Computed values

HSE predicts that C on O's site next to interstitial H in α-Al2O3 (R-3c) (charge 0, spin 1/2, about C1 symmetry, nucleus: Al with 5 O at 1.84 to 2.03 Å, 1 C at 1.97 Å and 1 H at 2.11 Å, 1.97 Å from the atom with the most spin) (remark: the isotropic part lacks core polarization) has an isotropic ²⁷Al HFCC of 44.4 MHz and a ²⁷Al dipolar hyperfine coupling b (A∥ = a_iso + 2b) of 7.31 MHz.